Computed values

[r²SCAN+rVV10] MoSTe (space group R-3m): density of states N(E) averaged over approximately E_F ± 0.2 eV = 0.247 states/eV per atom